Calculated properties

Crystal & Symmetry & Theory & Result \\
\hline
Mg4TeSe3 & Pm-3m & PBEsol & average lattice thermal conductivity at 300 K 4.885 W/m·K; lattice thermal conductivity (κ$_{xx}$ + κ$_{yy}$ + κ$_{zz}$)/3 at 300 K with one isotope per element 4.930 W/m·K \\
Ti$_{2}$LaKO$_{6}$ & Imm2 & PBEsol & average electron effective mass 0.86 m_e \\